Calculated properties

When a (010)-oriented surface of IrSnTe4 (C2/m) (4.1 Å thin film) is calculated with PBEsol, the mean nearest-neighbor separation is 2.590 Å, the film thickness measured between the outermost atomic centers is 2.519 Å and the minimum nearest-neighbour distance is 2.517 Å.